First-principles data

Formula  Symmetry  System  Method  Remark  Result
(100)-oriented iridium monoboride surface  P4/nmm  thickness t = 4.3 Å  r²SCAN+SOC  doubtful  electronic density of states near the Fermi level (within about 0.2 eV) 0.519 states/eV per atom
hafnium chromium phosphide HfCrP  Pnma  (001) surface, thickness t = 11.2 Å  r2SCAN  doubtful  electronic density of states near the Fermi level (within about 0.2 eV) 0.660 states/eV per atom; spin polarisation of the electronic states near the Fermi level 38.02 %; highest spin magnetic moment among all atomic sites 2.224 μ_B
UTcC2  Pnma  (001) surface, 16.4 Å film  PBEsol  -  electronic density of states near the Fermi level (within about 0.2 eV) 1.323 states/eV per atom
(10-10)-oriented NiAs-type cobaltous sulfide surface  -  thickness t = 14.3 Å  rev-vdW-DF2  -  electronic density of states near the Fermi level (within about 0.2 eV) 0.853 states/eV per atom